Computed values

We ran DFT-PBEsol on the neutral V_{Rb} defect in ordered Cs0.25Rb0.75H (#221) (32-atom cell) and found that its mean outward NN displacement Δr around the defect is 0.248 Å and its maximum displacement of a host atom from its unrelaxed position is 0.262 Å.